PBEsol on r2SCAN+rVV10 geometries predicts that perovskite-type BaTiO3 with 2 Ba replaced by K and 1 O removed, per 8 formula units (minimum-energy configuration among those sampled, fully optimized, Cm symmetry, a ≤ b ≤ c in pseudocubic notation) (remark: not checked against measurements) has a mean Born effective charge of Ti along a of 6.36 e, a mean Born effective charge of Ti along b of 6.36 e, a mean Born effective charge of Ti along c of 5.24 e, a mean Born effective charge of O along a of -3.01 e, a mean Born effective charge of O along b of -3.01 e and a mean Born effective charge of O along c of -2.69 e.

transition-state theory on HSE06-D3(BJ)//r2SCAN+rVV10 gives the reaction SbH3(g) → SbH2* + H* (dissociative adsorption; SbH2 goes to the Al atom and H to the As atom) at two bonded surface atoms (bare Al and bare As) on adsorbate-free AlAs(110) (in-plane supercell area of 1.36 nm²) (remark: r2SCAN+rVV10 missed its lab check on barriers) a log10 of the rate of crossing the barrier in s⁻¹ (from the gas at 1 Torr, per free site, 400 °C) of 2.5, a log10 of the rate of crossing the barrier in s⁻¹ (from the gas at 1 Torr, per free site, 550 °C) of 2.6, a log10 of the rate of crossing the barrier in s⁻¹ (from the gas at 1 Torr, per free site, 700 °C) of 2.7, a log10 of the rate constant of crossing the barrier in s⁻¹ (from the adsorbed state, 400 °C) of 5.9, a log10 of the rate constant of crossing the barrier in s⁻¹ (from the adsorbed state, 550 °C) of 7.2 and a log10 of the rate constant of crossing the barrier in s⁻¹ (from the adsorbed state, 700 °C) of 8.0.

r2SCAN ΔSCF on r2SCAN+rVV10 geometries predicts that a Si atom (bonded to 2 F, and to 2 Si of the surface) of intact adsorbed SiF2 on pristine NiSi(010) in the Pnma setting with b as the smallest lattice parameter (surface coverage 0.89 nm⁻²) (remark: its lab check passed, but had no case like this; the thin slab distorts; the surface is metastable, as it has a lower form; at best metastable, as a reacted form is lower) has a core-level Si 2p3/2 binding energy (from the Fermi level, calibrated to one measured line) of 101.01 eV, a core-level Si 2p3/2 binding-energy shift (relative to the substrate's own line) of 1.44 eV, an initial-state part of the Si 2p3/2 shift (relative to the substrate's own line) of 0.64 eV and a final-state (screening) part of the Si 2p3/2 shift (relative to the substrate's own line) of 0.80 eV.

DFT (r2SCAN) gives an Ag-for-Zn substitution next to an Al-for-Zn substitution (Ag_Zn–Al_Zn) in wurtzite zinc oxide (charge 0, C1 symmetry, local vibrational mode: the highest of 8, mainly a stretch of O-Al) a share of the mode's kinetic energy (on an O 1.75 Å from the defect's Al) of 0.60, a share of the mode's kinetic energy (on the defect's Al) of 0.36 and an angle of the motion from the c axis (for the defect's Al) of 67 degrees.

DFT (r2SCAN) gives a vanadium-for-Si substitution next to a vacancy on the Si sublattice in 4H-silicon carbide (space group P63mc) (first defect on the hexagonal (h) and second on the cubic (k) Si site, net magnetic moment 1 μB when the charge is -2 and 0 μB when it is -3) (remark: the spin is unsure; may be a broken-symmetry spin state) a mass-weighted displacement ΔQ between the charge states (-2/-3) of 1.05 amu^½ Å and a largest displacement of an atom between the charge states (-2/-3) of 0.11 Å.

r2SCAN on r2SCAN+rVV10 geometries gives a C atom (bonded to 2 H and 2 C; one of 2 alike) of intact adsorbed BuNH2 on hydroxylated anatase TiO2(001) at a terminal OH coverage of 4.7 nm⁻² (surface coverage 0.78 nm⁻²) (remark: the real surface's full reconstruction is left out; at best metastable, as a reacted form is lower) a Bader charge of C (ground state) of 0.07 e, a Bader charge of C (with the core hole, counting its charge) of -1.08 e, an adsorbate's gain of Bader electrons with the core hole (which overstates the charge transfer) of 0.08 and a range of the initial-state C 1s shifts over the like atoms (highest less lowest) of 0.15 eV.

PBEsol on HSE06 geometries gives a La-for-Zr substitution next to an interstitial H atom (La_Zr–H_i) in ordered Hf0.5Zr0.5O2 (space group Pc) (polar orthorhombic phase, Hf and Zr in alternate (001) planes, charge +1, spin 1/2, about C1 symmetry, nucleus: Zr with 7 O at 2.02 to 2.27 Å, 2.12 Å from the atom with the most spin) (remark: a lower, rearranged state exists) a quadrupole coupling eQVzz/h of ⁹¹Zr of 37.5 MHz and a net spin on the atom (in its Voronoi cell) of -0.009 electrons.

TASK on r2SCAN+rVV10 geometries gives a short-circuited W(110)/HfO2(001)/W(110) capacitor with a polar Pca2_1 film (8 cation planes thick, bcc W strained to fit the film, abrupt single-domain model, polarization counted from cubic fluorite, with 1 O added for each outermost cation at its top interface, at the top electrode) (remark: the same calculation in r2SCAN+rVV10 missed its lab check; includes any change in the interface's bonding) a change in the electron barrier on polarization switching (pointing away from the electrode minus toward it) of 0.46 eV.

HISS predicts that interstitial oxygen near the interface between amorphous HfO2 and the underlying amorphous In2O3 (2.4 Å into the amorphous HfO2 from interface 1, bonded to 1 Hf + 2 O at charge +2, bonded to 2 Hf + 2 In at charge -2, Fermi level at the VBM of amorphous In2O3, against O2 molecules) (remark: one site in one model; its depth differs with its charge; not checked against measurements) has a formation energy (charge +2) of -1.71 eV.

ωB97M-V/SMD//B3LYP-D4 predicts that the aqueous cleavage of the Si-N bond of Si(NH2)3-NH2 (a cluster model of silicon nitride) by water (helped by H3PO4) (3 further explicit waters, etchant at 1 mol/L, associative path) (remark: this method missed its lab check; in ωB97M-V/SMD it lies below a neighboring minimum, so is no barrier from that side) has a Gibbs energy of the second transition state relative to the separated reactants (2 H transfers, 25 °C) of -17.6 kJ/mol.

HSE06 on r2SCAN geometries predicts that an In atom (bonded to 5 O and 1 H; to 7 O without the defect; 1.92 Å from the defect) at an O vacancy holding one H (charge +1; as H on metal; the missing O was bonded to 2 In and 2 Ga; nearest metals In at 2.1 Å, Ga at 2.2 Å, Ga at 2.4 Å, In at 2.5 Å and Zn at 2.9 Å) in amorphous oxide with a metal composition of In:Ga:Zn = 2:3:1 (remark: such values missed their lab check, which had only other elements; a learned potential made the glass) has a quadrupole coupling C_Q of ¹¹⁵In of -157 MHz.

r2SCAN+rVV10 predicts that the reaction O-H* + O-W(NtBu)2(NMe2)* → (O)2W(NtBu)2* + HNMe2 (later ligand exchange; following O-H* + W(NtBu)2(NMe2)2 → O-W(NtBu)2(NMe2)* + HNMe2; the grafted W is bonded to one O and two OH of the surface) on (0001) surface of α-Al2O3, hydroxylated with 15.3 bridging OH per nm² (in-plane supercell area of 1.37 nm²) (remark: other bonds change too) has a calculated gap of the thin slab with its surface states (after the step, with any gaseous product gone) of 2.56 eV.

r2SCAN-D4//ωB97X-D3(BJ) predicts that the product complex of VCl4 + Al(N(CH3)2)3 = V(N(CH3)2)Cl3 + Al(N(CH3)2)2Cl (gas-phase ligand exchange) (doublet state) (remark: not checked against measurements) has an enthalpy at 298 K relative to the separated reactants of -241.3 kJ/mol.

DFT (r2SCAN) gives a C-for-B substitution next to a C-for-N substitution (C_B–C_N) in c-boron nitride (charge-state-specific ground-state geometry) (remark: not checked against measurements) a lowest principal value of the elastic dipole (positive if it expands the crystal) (charge +1, Fermi level at the valence band top) of -2.1 eV, a middle principal value of the elastic dipole (positive if it expands the crystal) (charge +1, Fermi level at the valence band top) of 3.1 eV and a highest principal value of the elastic dipole (positive if it expands the crystal) (charge +1, Fermi level at the valence band top) of 3.2 eV.

DD-r2SCAN gives Ti on Hf's site next to a vacancy of O in monoclinic HfO2 (space group P21/c) (on the O site with 3 Hf neighbours at a mean 2.08 Å, net spin 2 μB at charge 0 and 1 μB at charge -1, in a metastable form at charge -1) (remark: such values missed their lab check) a vertical emission energy if radiative (electron capture at charge 0) of 0.69 eV and a vertical photoionization energy (electron release from charge -1) of 2.59 eV.

DFT (r2SCAN) gives an Al-for-Zr substitution next to a C-for-O substitution (Al_Zr–C_O) in monoclinic zirconia (O site (3 × Zr, 2.05–2.16 Å), q = +1) a Bader charge of O (one atom 5.3 Å from the defect's centre) of -1.34 e.